Sc4Rh2CuZn [R-3m], (10-10) surface, 3.9 Å film by WC -> E_vac − E_F 2.61 eV
Cd2SiGeP3As [P1] by PET-MAD-S 1.6 (machine-learned potential) -> transverse sound velocity v_t of the polycrystalline aggregate 2.791 km/s, Debye temperature from elastic constants 328.1 K
SrMgGa4, (10-10) film, thickness ≈ 12 Å, indices referred to the ordered cell by DFT-r2SCAN -> E_vac − E_F 4.25 eV
Mg6SiCTe2 [Fm-3m] by DFT-r2SCAN -> formation energy from the elements -0.34 eV/atom
NbS2 [P-6m2], point defect As_S (site 3 of 4), substitution level 1/24 by DFT-r2SCAN -> electronic density of states near the Fermi level (within about 0.4 eV) 0.698 states/eV per atom
Ca2PdAu [Fm-3m] by DFT-r2SCAN -> length of lattice vector a 7.117 Å, ρ 7.068 g/cc, mean nearest-neighbour (NN) spacing 3.082 Å, closest atom–atom distance 3.082 Å
Ba5Al5Sn [P-6m2] by OFR2 (remark: doubtful) -> electronic density of states near the Fermi level (within about 0.4 eV) 0.419 states/eV per atom
Ta2Mn3Au [P6_3/mmc] by MACE-MPA-0 (machine-learned potential) -> formation energy from the elements -0.05 eV/atom
MgZrPdAg [F-43m], point defect Ag_Zr^{×}, 32-atom supercell, elemental reference states by DFT-HSE06 (remark: doubtful: it includes the strain energy of another functional's geometry) -> E_form 0.66 eV
YCuSnS3 [Ama2], point defect Cd_Cu, substitution level 1/6 by DFT-PBEsol -> energy of substitution 1.26 eV
YAgW2O8 [C2/m], neutral Ag-on-W antisite (4-fold site), 24-atom cell, from the pure elements by DFT-HSE06 (remark: doubtful: it includes the strain energy of another functional's geometry) -> E_form 13.94 eV
La8P4S3 [C2/m] by SCAN -> electronic density of states near the Fermi level (within about 0.4 eV) 0.536 states/eV per atom